At the r²SCAN level, orthorhombic Sc₃ZrAs₄ in Cmmm, no. 65 shows a minimum Sc–As interatomic distance of 2.73 Å and a minimum Zr–As interatomic distance of 2.73 Å. At the r²SCAN+rVV10 level, monoclinic NbSe₃ in P2₁/m, no. 11 shows a minimum Se–Se interatomic distance of 2.57 Å and a minimum Nb–Se interatomic distance of 2.64 Å. According to r²SCAN+rVV10, monoclinic C₆H₄Ag₂AsNO₆ in P2₁, no. 4 has a minimum O–H interatomic distance of 0.99 Å, a minimum C–H interatomic distance of 1.08 Å, a minimum O–N interatomic distance of 1.22 Å, a minimum C–O interatomic distance of 1.32 Å, a minimum C–C interatomic distance of 1.38 Å and a minimum As–O interatomic distance of 1.68 Å. At the r²SCAN level, CaNi3Ge2 in P6/mmm shows a minimum Ni–Ge interatomic distance of 2.39 Å and a minimum Ca–Ge interatomic distance of 3.06 Å. According to r²SCAN+rVV10, monoclinic MnNbTe₅ in P2₁/m, no. 11 has a minimum Mn–Te interatomic distance of 2.71 Å, a minimum Te–Te interatomic distance of 2.80 Å and a minimum Nb–Te interatomic distance of 2.85 Å. At the r²SCAN level, tetragonal Rb₂AuF₄ in P4/mmm, no. 123 shows a minimum Au–F interatomic distance of 2.09 Å and a minimum Rb–F interatomic distance of 2.92 Å. According to r²SCAN, monoclinic Ni₄PdPt in C2/m, no. 12 has a minimum Ni–Ni interatomic distance of 2.52 Å, a minimum Ni–Pt interatomic distance of 2.55 Å and a minimum Ni–Pd interatomic distance of 2.57 Å. At the r²SCAN level, rhombohedral MgZr₂N in R-3m, no. 166 shows a minimum Zr–N interatomic distance of 2.26 Å and a minimum Mg–Zr interatomic distance of 3.24 Å.